Simulation summary

low-density a-InGaZnO4 (ρ = 4.75 g/cm³), O atom (bonded to 2 In and 1 Ga at 1.81 to 2.20 Å), pristine, quenched model 2; HSE06 on r2SCAN geometries (remark: such values missed their lab check; a learned potential made the glass); nuclear quadrupole coupling constant C_Q of ¹⁷O 4.64 MHz